Calculated properties

r2SCAN meta-GGA predicts that Ag2SrTe2 (P-3m1) has a harmonic mean of the directional hole effective masses of 0.266 m0.
r2SCAN-L gives AgScSrTe3 (P21/m) a harmonic mean of the directional hole effective masses of 0.397 m0.
r2SCAN+SOC predicts that Cd2HgS2Se (Cmc21) has a harmonic mean of the directional hole effective masses of 0.289 m0.
r2SCAN meta-GGA gives SrAs2Se2S2 (P1) (remark: doubtful) a harmonic mean of the directional hole effective masses of 1.299 m0.